Simulation summary

When the cubic MgAg(100)/tetragonal Zr9S2(001) interface is calculated with r2SCAN+rVV10, the work per unit area to separate the interface into two free surfaces is 2.87 J/m², the shortest interfacial contact distance is 2.82 Å and the interfacial contact potential is 0.56 eV.
When the tetragonal AlGaAs2(100) [zincblende (110)]/SiO2(100) [P4_12_12] heterointerface is calculated with r2SCAN+rVV10 with HSE06 band edges, the VBM of AlGaAs2 relative to SiO2 is 2.84 eV and the CBM of AlGaAs2 relative to SiO2 is -2.97 eV.
When largely disordered Ba3Ir on amorphous HfO2 is calculated with DFT-r2SCAN (remark: a learned potential made the glass; this method failed its lab check), the effective work function of the metal on the dielectric is 3.312 eV.
When a film of Bi(0001) on scheelite-structured SrMoO4(112) is calculated with r2SCAN+rVV10 with HSE06 band edges, the Schottky barrier Φ_n is 1.21 eV.
When I-42m Cu2CdGeSe4(001) on C2/c Li3TaO4(001) is calculated with r2SCAN+rVV10 with HSE06 band edges, the VBM of Cu2CdGeSe4 relative to Li3TaO4 is 2.50 eV and the CBM of Cu2CdGeSe4 relative to Li3TaO4 is -2.83 eV.
We ran r2SCAN+rVV10 on the body-centered cubic Mo(110)/B3 AlSb(110) interface and found that its shortest interfacial contact distance is 2.58 Å and its dipole potential step across the interface is 0.63 eV.
When Cmce LaOS(111) on I4122 CdAs2(100) is calculated with r2SCAN+rVV10 with HSE06 band edges, the VBM of LaOS relative to CdAs2 is -0.04 eV and the CBM of LaOS relative to CdAs2 is 1.56 eV.
We ran DFT-r2SCAN on ScNi2Ga on top of InAlP2(001) and found that its interface energy is -0.25 J/m².
When KTa0.75Nb0.25O3/Y0.5Bi0.5ScO3 on a (001) SrHf0.5Sn0.5O3 substrate is calculated with a dielectric-dependent hybrid + SOC, the VBM of KTa0.75Nb0.25O3 relative to Y0.5Bi0.5ScO3 is -0.522 eV, the theoretical energy gap of KTa0.75Nb0.25O3 is 3.294 eV and the theoretical energy gap of Y0.5Bi0.5ScO3 is 4.106 eV.
We ran r2SCAN with HSE06 band edges on Ti5Sn3 on top of AlN(0001) (remark: this method failed its lab check) and found that its Schottky barrier Φ_n is 2.12 eV and its Schottky barrier Φ_p is 3.49 eV.
When the hexagonal TaB2(0001)/tetragonal Ga2AsP(100) [zincblende (110)] interface is calculated with r2SCAN+rVV10 (remark: this method failed a lab check: work of separation), the work per unit area to separate the interface into two free surfaces is 3.30 J/m².
When FeMo on amorphous ZrO2 is calculated with DFT-r2SCAN (remark: a learned potential made the glass), the Φ_m of the separated electrode is 4.119 eV and the work of separation W_sep without relaxation is 3.116 J/m².